PBEsol run on Si(001)-(2×1):H surface, band of the rock of GeH2 bonded to two Si (one mode per cell) at the reacting site before the step H* + H* → H2(g) (with one atom from each of two neighbouring top atoms that aren't dimerised (GeH-H and GeH-H); each site atom also has an outer H), computational cell 2.4 nm² in area (remark: not checked against measurements; less sure, as it couples to atoms that were held; rough, from few k-points) finished: infrared intensity (per cell, summed over both in-plane directions) = 0.0 km/mol
HSE06 on r2SCAN geometries run on amorphous ternary oxide containing indium and zinc in a mole ratio of 1 to 2, In atom (bonded to 5 O at 2.01 to 2.27 Å), pristine, quenched model 2 (remark: such values missed their lab check, which had only other elements; a learned potential made the glass) finished: quadrupole coupling C_Q of ¹¹⁵In = -217 MHz